DFT results

Calculations on the point defect Oᵢ in Hf₉AlSi₄ in Fmmm with DFT-r2SCAN yield an E_b of one added O atom of 4.27 eV, a ΔV_rel(O_i) of 7.7 Å^3 and a net spin moment change of the simulation cell after inserting one oxygen atom of 0.00 μB.